{"formula": "monoclinic Ga3Mo4Hf2C3", "sg": "C2/c", "xc": "r2SCAN", "Hf 5d electron count per atom (filled states)": 2.9, "occupied Hf 5d band centre relative to EF [eV]": -3.40, "Mo 4d electron count per atom (filled states)": 5.1, "occupied Mo 4d band centre relative to EF [eV]": -3.44, "Ga 4s electron count per atom (filled states)": 1.1, "occupied Ga 4s band centre relative to EF [eV]": -6.97}
{"formula": "cubic AlAuAgMg", "sg": "F-43m", "xc": "r2SCAN", "Ag 4d electron count per atom (filled states)": 9.8, "occupied Ag 4d band centre relative to EF [eV]": -5.91, "Au 5d electron count per atom (filled states)": 9.7, "occupied Au 5d band centre relative to EF [eV]": -5.64, "Al 3p electron count per atom (filled states)": 3.0, "occupied Al 3p band centre relative to EF [eV]": -3.72}
{"formula": "monoclinic AlGeBr5", "sg": "Cc", "xc": "r²SCAN+rVV10", "Al 3p electron count per atom (filled states)": 1.5, "Ge 4s electron count per atom (filled states)": 1.9, "occupied Ge 4s band centre relative to the VBM [eV]": -5.97, "Ge 4p electron count per atom (filled states)": 1.7, "Br 4p electron count per atom (filled states)": 5.3, "occupied Br 4p band centre relative to the VBM [eV]": -1.99}
{"formula": "orthorhombic MnSrTl2F6", "sg": "Pmmn", "xc": "r²SCAN+U", "F 2p electron count per atom (filled states)": 5.7, "occupied F 2p band centre relative to the VBM [eV]": -4.07}
{"formula": "orthorhombic CeBC", "sg": "P212121", "xc": "r2SCAN", "Ce 5d electron count per atom (filled states)": 2.0, "occupied Ce 5d band centre relative to EF [eV]": -3.09, "Ce 4f electron count per atom (filled states)": 1.1, "occupied Ce 4f band centre relative to EF [eV]": -0.56, "B 2p electron count per atom (filled states)": 2.3, "C 2p electron count per atom (filled states)": 3.2}
{"formula": "orthorhombic Pu2SrCs2O7", "sg": "Aem2", "xc": "r²SCAN+U", "Cs 5p electron count per atom (filled states)": 5.9, "occupied Cs 5p band centre relative to the VBM [eV]": -7.57, "Pu 6d electron count per atom (filled states)": 1.6, "occupied Pu 6d band centre relative to the VBM [eV]": -3.20, "Pu 5f electron count per atom (filled states)": 4.7, "occupied Pu 5f band centre relative to the VBM [eV]": -1.70}
{"formula": "rhombohedral SrRb6Br8", "sg": "R-3", "xc": "r²SCAN+rVV10", "Rb 4p electron count per atom (filled states)": 6.0, "occupied Rb 4p band centre relative to the VBM [eV]": -9.08, "Br 4p electron count per atom (filled states)": 5.8, "occupied Br 4p band centre relative to the VBM [eV]": -0.76}
{"formula": "tetragonal Co4BaGe6", "sg": "I-42m", "xc": "r2SCAN", "Ge 4p electron count per atom (filled states)": 2.8, "occupied Ge 4p band centre relative to EF [eV]": -3.60}
{"formula": "tetragonal Ir3MgLa2Sb4", "sg": "P-4m2", "xc": "r2SCAN", "La 5d electron count per atom (filled states)": 2.2, "occupied La 5d band centre relative to EF [eV]": -2.56, "La 4f electron count per atom (filled states)": 0.2, "occupied La 4f band centre relative to EF [eV]": -1.61, "Ir 5d electron count per atom (filled states)": 8.3, "occupied Ir 5d band centre relative to EF [eV]": -2.79}
{"formula": "cubic Mg23La6C", "sg": "Fm-3m", "xc": "r2SCAN", "La 5d electron count per atom (filled states)": 2.7, "occupied La 5d band centre relative to EF [eV]": -1.24, "La 4f electron count per atom (filled states)": 0.1, "occupied La 4f band centre relative to EF [eV]": -1.08, "C 2p electron count per atom (filled states)": 3.1, "occupied C 2p band centre relative to EF [eV]": -1.72}
{"formula": "rhombohedral GaCuCaBa", "sg": "R3m", "xc": "r²SCAN+rVV10", "Ba 5p electron count per atom (filled states)": 6.0, "occupied Ba 5p band centre relative to EF [eV]": -14.23, "Cu 3d electron count per atom (filled states)": 9.8, "occupied Cu 3d band centre relative to EF [eV]": -3.13, "Ga 4s electron count per atom (filled states)": 1.6, "occupied Ga 4s band centre relative to EF [eV]": -6.12}
{"formula": "hexagonal BiRb3", "sg": "P63/mmc", "xc": "r²SCAN+rVV10", "Rb 4p electron count per atom (filled states)": 6.0, "occupied Rb 4p band centre relative to the VBM [eV]": -12.34, "Bi 6s electron count per atom (filled states)": 1.8, "occupied Bi 6s band centre relative to the VBM [eV]": -8.97, "Bi 6p electron count per atom (filled states)": 4.7, "occupied Bi 6p band centre relative to the VBM [eV]": -0.37}
{"formula": "monoclinic IrCo2NiSe8", "sg": "P2/m", "xc": "r2SCAN", "Se 4p electron count per atom (filled states)": 4.3, "occupied Se 4p band centre relative to EF [eV]": -4.51}
{"formula": "hexagonal Ba3CoC3N3", "sg": "P63/m", "xc": "r2SCAN", "N 2p electron count per atom (filled states)": 4.0, "occupied N 2p band centre relative to the VBM [eV]": -5.13}
{"formula": "hexagonal Ta2MgN3", "sg": "P63/mcm", "xc": "r2SCAN", "Ta 5d electron count per atom (filled states)": 3.2, "occupied Ta 5d band centre relative to EF [eV]": -4.81, "N 2p electron count per atom (filled states)": 4.3, "occupied N 2p band centre relative to EF [eV]": -5.82}
{"formula": "triclinic Ag9Si2O11N", "sg": "P1", "xc": "r2SCAN", "O 2p electron count per atom (filled states)": 5.0, "occupied O 2p band centre relative to the VBM [eV]": -3.95}